Computed values

Q: What does HSE06 give for Mg3ZnSe4 (P-43m)?
A: The theoretical min. direct gap is 3.22 eV and the theoretical E_gap with SO coupling is 3.08 eV.

Task: estimate the HSE06 result for orthorhombic Lu2Te3 (Fddd).
Answer: theoretical min. direct gap 1.23 eV and theoretical E_gap with SO coupling 0.87 eV

Task: estimate the HSE06 result for cubic Pt2Sc2O7 (Fd-3m).
Answer: theoretical min. direct gap 4.11 eV, theoretical E_gap with SO coupling 3.53 eV, crystallographic density Dx 8.29 g/cm³ and decomposition energy ΔEd (compound minus competing phases) -59 meV/atom

Task: estimate the HSE06 result for tetragonal MgCdGe2As4 (I-4).
Answer: theoretical min. direct gap 1.11 eV and theoretical E_gap with SO coupling 1.04 eV

Task: estimate the r2SCAN+U result for trigonal BaFeTeO6 (P312).
Answer: theoretical min. direct gap 0.51 eV and theoretical E_gap with SO coupling 0.41 eV

Q: What does HSE06 give for LiSr2O2Cl (R-3m)?
A: The theoretical min. direct gap is 4.93 eV and the theoretical E_gap with SO coupling is 4.46 eV.

Q: What does HSE06 give for Ca5Sn2As6 (Pbam)?
A: The theoretical min. direct gap is 0.89 eV and the theoretical E_gap with SO coupling is 0.79 eV.

Q: What does HSE06 give for tetragonal LuOI (P4/nmm)?
A: The theoretical min. direct gap is 4.56 eV.